Calculated properties

Task: estimate the PBEsol result for ReV [#221].
Answer: atomic volume 13.6 Å³/atom

Q: What does PET-MAD-S 1.6 (machine-learned potential) give for FLuTe [#166]?
A: The lowest optical-branch frequency at the BZ center (negative for an imaginary mode) is 30.10 cm^-1.

Task: estimate the SevenNet-0 (machine-learned potential) result for La$_{6}$P$_{4}$SSe [#12].
Answer: transverse sound velocity v$_{t}$ of the polycrystalline aggregate 2.363 km/s and Debye characteristic temperature from elastic data 260.5 K

Q: What does PET-OMat-S (machine-learned potential) give for LuNi$_{4}$Sb$_{4}$Y$_{3}$ [#215]?
A: The transverse sound velocity v$_{t}$ of the polycrystalline aggregate is 2.816 km/s and the Debye characteristic temperature from elastic data is 336.0 K.